Task: estimate the RPBE//rev-vdW-DF2 result for CH3O adsorbed on the Ir(211) surface with 1.6 preadsorbed Cp ligands per nm² (lateral cell area: 1.82 nm²) (remark: the same calculation in rev-vdW-DF2 missed its lab check on clean surfaces).
Answer: energy of formation from CH4(g), H2O(g) and H2(g) 1.15 eV

Task: estimate the r²SCAN result for a metal with a share of the trapped electrons at an O vacancy (charge 0) in amorphous InGaZnO4 (cooled at 3 K/ps) (remark: such values missed their lab check, which had only other elements; a learned potential made the glass; some sites may ionize in a larger cell; some sites include a lasting rearrangement of the glass).
Answer: mean absolute ¹¹⁵In NQCC (C_Q) for the 9 sites with 5 O in the first coordination shell 214 MHz